DFT results

compound; system; method; remark; result
5-fold site of α-AlF3(01-12); "ligand transfer F* + AlCl(CH3)2 → Cl* + AlF(CH3)2, which hands Cl to a top Al atom (originally bonded to 5 F; already with 1 Cl in place of as many F), 1.92 nm² cell"; r2SCAN+rVV10; not checked against measurements; relative energy of the most stable bound configuration found, referenced to the separated reactants -2.74 eV
β-ZrF4(100) with one added ZrF4 unit; "ligand transfer F* + AlCl(CH3)2 → Cl* + AlF(CH3)2, which hands Cl to the added Zr atom (originally bonded to 6 F; already with 1 Cl in place of as many F), 1.54 nm² cell"; RPBE//r2SCAN+rVV10; not checked against measurements; "relative energy of the most stable bound configuration found, referenced to the separated reactants -0.29 eV; energy change from the most tightly bound state found to the separated products 0.67 eV"
β-Ga2O3(010) slab with a fluorinated surface holding 11.6 F per nm²; ligand transfer F* + Al(C2H5)3 → C2H5* + AlF(C2H5)2, which hands C2H5 to a top Ga atom (originally bonded to 3 F and 2 O), 1.37 nm² cell; RPBE//r2SCAN+rVV10; "not checked against measurements; the surface is metastable, as it has a lower form"; "relative energy of the most stable bound configuration found, referenced to the separated reactants -2.21 eV; energy change from the most tightly bound state found to the separated products 0.70 eV"
ZrO2(-111) (monoclinic, fluorinated surface, 18.0 F/nm²); ligand transfer F* + Ga(CH3)3 → CH3* + GaF(CH3)2, which hands CH3 to a top Zr atom (originally bonded to 5 F and 3 O), 1.33 nm² cell; ωB97M-V//r2SCAN+rVV10; "not checked against measurements; the starting site has a lower form; the surface is metastable, as it has a lower form"; "relative energy of the most stable bound configuration found, referenced to the separated reactants -1.10 eV; energy change from the most tightly bound state found to the separated products 2.06 eV"
ScF3(100) surface at a six-coordinate site; ligand transfer F* + SiCl2(CH3)2 → Cl* + SiFCl(CH3)2, which hands Cl to a top Sc atom (originally bonded to 6 F), 1.62 nm² cell; rev-vdW-DF2//r2SCAN+rVV10; not checked against measurements; relative energy of the most stable bound configuration found, referenced to the separated reactants -1.30 eV
(100)-oriented HfF4 surface; "ligand transfer F* + TiCl4 → Cl* + TiFCl3, which hands Cl to a top Hf atom (originally bonded to 6 F; already with 1 Cl in place of as many F), 1.52 nm² cell"; r2SCAN+rVV10; not checked against measurements; "relative energy of the most stable bound configuration found, referenced to the separated reactants -1.04 eV; energy change from the most tightly bound state found to the separated products 1.32 eV"
ZnF2(110); ligand transfer F* + GaCl3 → Cl* + GaFCl2, which hands Cl to a top Zn atom (originally bonded to 5 F), 1.65 nm² cell; r2SCAN+rVV10; not checked against measurements; "relative energy of the most stable bound configuration found, referenced to the separated reactants -2.45 eV; energy change from the most tightly bound state found to the separated products 2.55 eV"
(001)-oriented SnF4 surface; ligand transfer F* + Ga(CH3)3 → CH3* + GaF(CH3)2, which hands CH3 to a top Sn atom (originally bonded to 6 F), 1.65 nm² cell; RPBE//r2SCAN+rVV10; not checked against measurements; "relative energy of the most stable bound configuration found, referenced to the separated reactants -1.36 eV; energy change from the most tightly bound state found to the separated products 0.21 eV"
amorphous Al2O3 (7.2 F nm⁻²); ligand transfer F* + SiCl3(CH3) → Cl* + SiFCl2(CH3), which hands Cl to a top Al atom (originally bonded to 2 O and 2 F), 1.11 nm² cell; ωB97M-V//r2SCAN+rVV10; "not checked against measurements; one patch of a glass that a learned potential made; the surface is metastable, as it has a lower form"; "relative energy of the most stable bound configuration found, referenced to the separated reactants -1.20 eV; energy change from the most tightly bound state found to the separated products 0.90 eV"
(110)-oriented MgF2 surface; ligand transfer F* + Sn(acac)2 → acac* + SnF(acac), which hands acac to a top Mg atom (originally bonded to 5 F), 1.58 nm² cell; RPBE//r2SCAN+rVV10; not checked against measurements; "relative energy of the most stable bound configuration found, referenced to the separated reactants -0.63 eV; energy change from the most tightly bound state found to the separated products 0.45 eV"
non-crystalline AlOF; ligand transfer F* + AlCl2(CH3) → Cl* + AlFCl(CH3), which hands Cl to a top Al atom (originally bonded to 4 F and 2 O), 1.39 nm² cell; RPBE//r2SCAN+rVV10; "not checked against measurements; one site of one small amorphous model; the starting site has a lower form"; "relative energy of the most stable bound configuration found, referenced to the separated reactants -0.22 eV; energy change from the most tightly bound state found to the separated products 0.43 eV"
LaF3(0001); ligand transfer F* + BCl3 → Cl* + BFCl2, which hands Cl to a top La atom (originally bonded to 9 F), 1.33 nm² cell; RPBE//r2SCAN+rVV10; not checked against measurements; "relative energy of the most stable bound configuration found, referenced to the separated reactants -0.69 eV; energy change from the most tightly bound state found to the separated products 0.21 eV"